{"compound": "Ba2AlNbO6 (barium aluminum niobate)", "space_group": "#225", "method": "r2SCAN", "E_form [eV/atom]": -3.2}
{"compound": "CsCdSbCl6", "space_group": "#149", "method": "r2SCAN+D3(BJ)-ATM", "E_form [eV/atom]": -1.5}
{"compound": "Rb2Mg2H4ClF", "space_group": "#139", "method": "PBEsol", "E_form [eV/atom]": -1.0}
{"compound": "ordered CdS0.8Se0.2", "space_group": "#160", "method": "r2SCAN", "E_form [eV/atom]": -0.8}
{"compound": "AgTi5", "space_group": "#187", "method": "PBEsol", "E_form [eV/atom]": 0.0}
{"compound": "ZrPdSn", "space_group": "#194", "method": "MS1", "E_form [eV/atom]": -0.8}
{"compound": "CaRhO6I", "space_group": "#149", "method": "PBEsol", "E_form [eV/atom]": -1.3}
{"compound": "Mg4ZnS4Te", "space_group": "#82", "method": "HSE06", "E_form [eV/atom]": -1.3}
{"compound": "PtPdAgAl", "space_group": "#99", "method": "r2SCAN+SOC", "remark": "doubtful: it includes the strain energy of another functional's geometry", "E_form [eV/atom]": -0.6}
{"compound": "In4N2PAs", "space_group": "#8", "method": "r2SCAN", "E_form [eV/atom]": 0.0}
{"compound": "VZr2S6", "space_group": "#162", "method": "rVV10", "E_form [eV/atom]": -1.4}
{"compound": "Y2ScGa6", "space_group": "#191", "method": "LDA", "remark": "doubtful: it includes the strain energy of another functional's geometry", "E_form [eV/atom]": -0.7}
{"compound": "Cd5ZnSe2S2Te2", "space_group": "#8", "method": "r2SCAN", "E_form [eV/atom]": -0.7}
{"compound": "CaAgInSi2", "space_group": "#119", "method": "RPA@r2SCAN", "E_form [eV/atom]": -0.1}
{"compound": "In2SeI4", "space_group": "#139", "method": "LDA", "E_form [eV/atom]": -0.5}
{"compound": "ordered Mg0.75Hg0.25O", "space_group": "#65", "method": "PBEsol+D3", "remark": "doubtful: it includes the strain energy of another functional's geometry", "E_form [eV/atom]": -2.2}
{"compound": "LiAgAl2Se4", "space_group": "I-42m", "method": "PET-OMAD-S (machine-learned potential)", "E_form [eV/atom]": -0.8}
{"compound": "AgLa2Y", "space_group": "#99", "method": "PBEsol", "E_form [eV/atom]": -0.1}
{"compound": "Cd3SSe2", "space_group": "C2/m", "method": "PET-OMat-S (machine-learned potential)", "E_form [eV/atom]": -0.5}
{"compound": "NaLi2N9", "space_group": "#12", "method": "r2SCAN", "remark": "doubtful: two programs disagree under PBEsol", "E_form [eV/atom]": -0.1}
{"compound": "WNbC2", "space_group": "#25", "method": "r2SCAN+SOC", "E_form [eV/atom]": -0.2}
{"compound": "defect chalcopyrite CdAl2S4", "space_group": "I-4", "method": "vdW-DF3-opt2", "E_form [eV/atom]": -1.1}
{"compound": "Na4Ag2Br3Cl3", "space_group": "#38", "method": "PBEsol", "E_form [eV/atom]": -1.3}
{"compound": "Na3RbAg2Bi2", "space_group": "#6", "method": "PET-OMat-S (machine-learned potential)", "E_form [eV/atom]": -0.3}
{"compound": "MoPt2Zn", "space_group": "#123", "method": "AM05", "E_form [eV/atom]": -0.5}
{"compound": "HgInPSe", "space_group": "#160", "method": "PET-OMAD-S (machine-learned potential)", "E_form [eV/atom]": -0.2}
{"compound": "PdAuAgIn", "space_group": "Pmmm", "method": "LDA", "remark": "doubtful: it includes the strain energy of another functional's geometry", "E_form [eV/atom]": -0.3}
{"compound": "Au3Si", "space_group": "#65", "method": "PBEsol", "E_form [eV/atom]": 0.1}
{"compound": "Ca3Hf2ZrN6", "space_group": "#12", "method": "HSE06", "E_form [eV/atom]": -1.6}
{"compound": "BeCd2Te3", "space_group": "#9", "method": "SevenNet-0 (machine-learned potential)", "E_form [eV/atom]": -0.4}
{"compound": "VSn2S5Se", "space_group": "#156", "method": "rVV10", "E_form [eV/atom]": -0.6}
{"compound": "In2SnS5", "space_group": "#1", "method": "optPBE-vdW", "E_form [eV/atom]": -0.5}